Zn3MnO4 (#31)
functional: r2SCAN+U
pressure derivative of the band gap: 0.6 meV/GPa
theoretical hydrostatic deformation potential of the gap (dE_g/dlnV): -0.08 eV
theoretical slope of the minimum direct gap vs. ln(V/V0): -0.08 eV
d(log moment)/d(log volume): 0.00
bulk modulus (K): 142 GPa

AgF (I4/mmm)
functional: r2SCAN
formation energy from the elements: -1.10 eV atom⁻¹
measured: AgF (fluorargyrite): formation enthalpy = -48.9 kcal/mol (298 K)

Li2ZrBr6 (#162)
functional: r2SCAN+rVV10 shifted to the HSE06 gap
n(0): 2.00
clamped-ion dielectric permittivity ε(∞): 3.99
refractive index n (λ = 589 nm): 2.08
birefringence in the long-wavelength limit: 0.020
Δn at 589 nm: 0.019
Abbe number (νd): 16

SrCa2 (#139)
functional: r2SCAN
optical dielectric constant (real part, 633 nm): -9.0
optical dielectric constant (imaginary part, 633 nm): 4.0